First-principles data

r2SCAN gives Ba2Nd2O5 on 4H-SiC (remark: a learned potential made the glass) an insulator density of 5.596 g/cm³ and an insulator's optical permittivity of 3.704.